Computed values

* SbGe2 in P2: PET-OMAD-S (machine-learned potential) volume 22 Å³/atom
* ScCd3 in P63/mmc, (0001) surface, 4.8 Å film: PBEsol surface energy 0.9 J/m2
* zinc-blende Si0.5Ge0.5, (110) face, 9.9 Å film with H-terminated surfaces: LDA electron affinity 3.3 eV
* γ-Ge3N4, point defect O_N, 1 in every 16 substituted: SevenNet-l3i5 (machine-learned potential) substitution energy -1.6 eV
* ordered Cd0.5Zn0.5SnO3 in R3, no. 146: PBE bulk modulus 129 GPa
* ZrSSe in P63mc, no. 186, point defect P_S, 1 in every 8 substituted: r2SCAN+D3(BJ) lattice constant a 3.678 Å, lattice constant c 12.44 Å, mean distance from the doped site to its 3 nearest neighbours 2.493 Å, change in volume per atom 0.983 %
* β-WSi2, neutral point defect V_W, 27-atom simulation cell, W-rich chemical potentials: optB88-vdW (remark: doubtful: it includes the strain energy of another functional's geometry) formation energy 1.4 eV
* SnSi5 in I-4m2, Bi substituting for Sn, 1 in 5: r2SCAN (remark: doubtful: it includes the strain energy of another functional's geometry) substitution energy 1.2 eV
* Si2N2O, slab cut parallel to the (010) plane, ca. 8 Å thick, outermost nitrogen exchanged for phosphorus: r2SCAN+D3(BJ) ionization energy 5.7 eV
* NbSiC2 in P3m1, no. 156, point defect Ta_Nb (site 2 of 2), 1 in every 8 substituted: r2SCAN substitution energy -0.2 eV
* rock-salt PbSe in Fm-3m, As substituting for Se, 1 in 16: r2SCAN+rVV10 (remark: doubtful) substitution energy 1.5 eV
* HfZr2N3 in Immm, (010) surface, 9.1 Å film: PBEsol surface energy 1.7 J/m2
* LuCoMnSi2 in I-4m2, (100) surface, 7.7 Å film: PBE density of states within about 0.2 eV of the Fermi level 0.885 states/eV per atom, spin polarisation near the Fermi level -15.31 %, largest spin moment on one atom 2.953 μB
* GaAlPSb in Cm, neutral Sb vacancy, under -1.5% of biaxial strain in the (10-10) plane (on the ordered crystal's own axes), 36-atom cell: PBEsol+D3 calculated gap between filled and empty levels 0.000 eV
* ordered LiMgAs0.25P0.75 in P-43m, no. 215: PBEsol formation energy -0.8 eV/atom
* Sc3CuS3TeSe in P-6, no. 174: HSEsol (remark: doubtful: it includes the strain energy of another functional's geometry) energy of mixing from Sc3CuS3Se2 and Sc3CuS3Te2 in the P-62m structure -3.785 meV/atom
* LiBGeO4 in I-4: HSE06@PBE calculated band gap 6.4 eV
* Ti3Co3GeSi2 in P31m, no. 157, neutral point defect Ti_Si, 27-atom simulation cell, with respect to the elemental phases: PBEsol (remark: doubtful: it includes the strain energy of another functional's geometry) formation energy 2.6 eV
* ordered Sr0.6Ca0.4O in C2/m, no. 12, (010) face, slab thickness = 7.0 Å: LDA electron affinity 1.6 eV
* LaNiSi in I41md, no. 109, (110) face, slab thickness = 5.8 Å: PET-OMat-S (machine-learned potential) surface energy 1.1 J/m2
* ordered In0.6Ga0.4P0.6As0.4 in Imm2, no. 44, (010) face, slab thickness = 8.1 Å: PBE0 calculated smallest direct gap 2.540 eV
* TiPdSi2 in Pmc21, no. 26, (010) face, slab thickness = 9.5 Å: PBEsol mean distance to the nearest neighbour 2.415 Å, distance between the film's outermost nuclei 8.812 Å, shortest distance between two atoms 2.346 Å
* Li8SnWO8 in P-1: MACE-MPA-0 (machine-learned potential) bulk modulus 66 GPa
* Si2CSn in Cm, no. 8: r2SCAN density 4.484 g/cm³, mean distance to the nearest neighbour 2.078 Å, lattice constant a 15.04 Å, lattice constant b 3.211 Å, lattice constant c 9.192 Å, β of the conventional cell 110.7 °
* NaBiO2 in C2/c, (001) surface, 9.6 Å film: PBE electron affinity 2.6 eV
* YSc2In2N5 in Immm, no. 71, (010) face, slab thickness = 7.0 Å: SevenNet-0 (machine-learned potential) surface energy 0.9 J/m2
* ordered Mg0.25Cd0.5Zn0.25S in P3m1, no. 156, (11-20) face, slab thickness = 8.0 Å: PBEsol electron affinity 3.9 eV
* AgP2BiSe6 in R-3, sheet, 1 layer: PBE+D3(BJ) (remark: doubtful) ionization energy 5.6 eV
* ordered Si1.5Ge1.5N4 in Pm, no. 6: r2SCAN calculated band gap 3.9 eV
* LuAu2In in Fm-3m, no. 225, point defect Pd_Au, 1 in every 16 substituted: r2SCAN density of states within about 0.4 eV of the Fermi level 0.361 states/eV per atom
* L12 Ni3Fe in Pm-3m, (111) surface, 4.0 Å film: LDA (remark: doubtful) density of states within about 0.2 eV of the Fermi level 1.124 states/eV per atom, spin polarisation near the Fermi level -71.54 %
* Na2CdPb in F-43m, no. 216, (110) face, slab thickness = 5.3 Å: PBEsol density of states within about 0.2 eV of the Fermi level 0.222 states/eV per atom